low-density a-InGaZnO4 (ρ = 5.24 g/cm³), O atom (bonded to 1 In and 2 Ga; 2.84 Å from the defect) at an O vacancy (charge 0; the missing O was bonded to 2 Ga and 2 Zn; nearest metals Ga at 1.5 Å, Ga at 1.6 Å, Zn at 2.5 Å, Zn at 3.3 Å and Zn at 3.6 Å) | HSE06 on r2SCAN geometries (remark: such values missed their lab check; a learned potential made the glass) | ¹⁷O quadrupole coupling constant (C_Q): 5.01 MHz